{"formula": "non-crystalline InGaZnO₄ formed by cooling at 270 kelvin per picosecond", "case": "O atom (bonded to 2 In and 1 Zn; 3.63 Å from the defect) at an O vacancy (charge +2; the missing O was bonded to 2 In and 1 Ga; nearest metals Ga at 1.9 Å, In at 2.4 Å, In at 2.6 Å, Ga at 3.5 Å and Ga at 3.5 Å)", "xc": "LAK on r2SCAN geometries", "remark": "such values missed their lab check; a learned potential made the glass", "¹⁷O NMR quadrupolar coupling parameter C_Q [MHz]": 5.04}